First-principles data

## interstitial O near the interface of amorphous HfO2 on amorphous InGaZn4O7, 0.1 Å into the amorphous InGaZn4O7 from interface 2, bonded to 2 O at charge +2, bonded to 1 Ga + 1 Hf + 1 Zn at charge -2
HSE06 results
remark: one site in one model; the glass itself may hold the carrier; this method missed its lab check; includes rebonding
Franck–Condon (vertical) transition level from charge +1 to 0, above Ev of a-InGaZn4O7: 3.29 eV
reorganisation energy released in charge state 0 after vertical charge transition from +1: 1.57 eV
mass-weighted displacement ΔQ between charge states +1 and 0: 20.3 amu^½ Å